Calculated properties

diamond cubic Si [Fd-3m], C on Si's site next to interstitial C, charge 0, spin 1, about D2d symmetry, nucleus: Si with 4 Si at 2.35 to 2.36 Å, 9.24 Å from the atom with the most spin, mean of 8 alike by DD-PBE0 on HSE06 geometries (remark: the isotropic part lacks core polarization) -> A_iso(²⁹Si) -3.74 MHz, ²⁹Si dipolar hyperfine coupling T (A∥ = a_iso + 2T) -0.10 MHz